First-principles data

compound	symmetry	case	theory	remark	result
reaction Al(dmap)Cl* → AlCl* + dmap* on Al/Ni-terminated NiAl(110)	-	dmap: 1-dimethylamino-2-propoxide	rev-vdW-DF2	DFT didn't follow the whole path	Al-O bond length in the transition state (breaking bond) 2.98 Å; TS imaginary mode frequency with a frozen slab (absolute value) 90 cm^-1; Bader charge on the adsorbate in the transition state (net) -0.42 e; zero-point energy correction to the forward activation energy -0.04 eV
Si–H bond cleavage in Si(OH)2F-H by F⁻ in aqueous solution	-	associative pathway, 3 additional explicit waters, etchant concentration 1 mol/L	ωB97M-V/SMD//B3LYP-D4	this method missed its lab check	ΔE_elec of the product complex vs. separated reactants -138.5 kJ mol⁻¹
amorphous Ta2O5 with 4.7 OH/nm²	-	reaction Hf(MeCp)2Me2 → Hf(MeCp)2Me* + Me* (Hf(MeCp)2Me2 = dimethylbis(methylcyclopentadienyl)hafnium), cell footprint 1.27 nm²	ωB97M-V//r2SCAN+rVV10	not checked against measurements; one patch of a glass that a learned potential made; the slab has a lower form	adsorbed-product state energy with respect to the isolated reactants -1.92 eV
amorphous hydrogenated silicon carbonitride (a-SiCN:H) containing 21 at.% hydrogen (Si46N32C26H28 model)	-	reaction Si-C + HF → Si-F + H-C of one molecule with one Si-C bond, at one 1.88 Å bond picked as typical, with the attacked Si bonded to 4 C, and the leaving C to 1 H and 3 Si at angles of 92°, 113° and 137° to the bond, before the molecule comes	r2SCAN+rVV10	the glass is a bond-switching model	attacked-Si Bader charge 2.69 e; QTAIM charge of the leaving C atom -2.15 e
Pd substituting for one Mo atom at a depth of 2.1 Å in Mo(110)	-	-	RPBE on rescaled rev-vdW-DF2 geometries	the same calculation in rev-vdW-DF2 missed its lab check on pure metals	substitution energy of Pd for Mo relative to bulk Pd and bulk Mo 0.90 eV; seg. energy (ref. like site at depth 4.4 Å, negative favors this site) 0.02 eV
BN* dissociation to B* and N* on the Al-terminated Al3Ta(110) surface	-	-	optB88-vdW//rev-vdW-DF2	the same calculation in rev-vdW-DF2 missed its lab check	activation energy (Ea) relative to the adsorbed reactant state 1.91 eV
dissociation of adsorbed CH3CH into CH2CH* and H* on Si-terminated NbSi2(10-12)	-	-	harmonic transition-state theory on r2SCAN+rVV10//rev-vdW-DF2	the same calculation in rev-vdW-DF2 missed its lab check on barriers	log10 k_fwd (s⁻¹) at 200 °C 8.3; log10 k_fwd (s⁻¹) at 300 °C 9.1; log10 k_fwd (s⁻¹) at 400 °C 9.6; log₁₀(k_−1/s⁻¹), reverse step, per site with θ = 1 for each reacting adsorbate, T = 300 °C 6.9
PF3* dissociation to PF2* + F* at the (111) surface of iridium	-	-	harmonic transition-state theory on optB88-vdW//rev-vdW-DF2	the same calculation in rev-vdW-DF2 missed its lab check on barriers	log10 k_fwd (s⁻¹) at 200 °C -1.9; log10 k_fwd (s⁻¹) at 300 °C 0.7; log10 k_fwd (s⁻¹) at 400 °C 2.4; log₁₀(k_−1/s⁻¹), reverse step, per site with θ = 1 for each reacting adsorbate, T = 300 °C 5.9; log10 of the reactive sticking probability at 300 °C -0.2
single Sb atom adsorbed on a free-standing 1H-MoS2 monolayer containing one substitutional Nb at one Mo site	-	-	RPBE on r2SCAN+rVV10 geometries	the same calculation in r2SCAN+rVV10 missed its lab check	binding strength at the deepest site, measured from the isolated atom (positive if bound) 0.85 eV; saddle-point energy for permeation relative to the free atom 6.00 eV; relative energy of the deepest site (zero: adatom on pristine sheet) -1.05 eV; transition-state energy of through-layer migration, adatom on the pristine layer as reference 5.80 eV
gaseous IrO2Br⁺	-	cation of: bromodioxoiridium	ωB97M-V//ωB97X-D3(BJ)	-	ground-state 2S + 1 value 2
a-InGaZnO (In:Ga:Zn = 2:1:1)	-	O atom (bonded to 2 In, 1 Ga and 1 Zn; 3.76 Å from the defect) at interstitial H (charge -1; as H on metal; nearest metals Ga at 1.6 Å, In at 2.1 Å, Ga at 2.9 Å, Ga at 3.3 Å and Ga at 3.7 Å)	HSE06 on r2SCAN geometries	such values missed their lab check; a learned potential made the glass; usually not the lowest form at this charge; includes a lasting rearrangement of the glass	¹⁷O quadrupole coupling constant (C_Q) -2.14 MHz
CoSi2	Fm-3m	free-standing 0.61 nm thick (111) film, 6 atomic layers, both faces Si-terminated and cut 0.77 Å above the next Co layer, with 8.2 N atoms/nm² adsorbed in an ordered layer on the top face, 300 K, current along [10-1], by projection on atomic spheres	DFT (r2SCAN)	the adsorbed layer is unstable against desorbing as molecules	relative contribution of atomic layer 6 from the top (silicon) to the ballistic conductance 7.0 %
gaseous ClO3⁻	-	singlet, anion of: chlorine trioxide	ωB97X-D3(BJ)	-	Cl–O distance (center to ligand) 1.481 Å; angle between two Cl–O bonds 108 deg
the gas-phase dissociation SbMe2(NHMe) → SbMe2 + NHMe	-	-	CCSD(T)//ωB97X-D3(BJ)	not checked against measurements	bond dissociation energy (BDE) at 0 K 2.54 eV
the gas-phase dissociative electron attachment e⁻ + MnF3 → MnF2⁻ + F	-	-	r2SCAN-D4//ωB97X-D3(BJ)	not checked against measurements	0 K thermochemical threshold energy 2.62 eV
titanium (Ti)	P63/mmc	slip by 1/3[-12-10] on the (10-10) plane, in-plane biaxial strain of +2% (positive = tensile)	LDA on r2SCAN geometries	not checked against measurements	γus (normal and lateral relaxation) 325 mJ/m²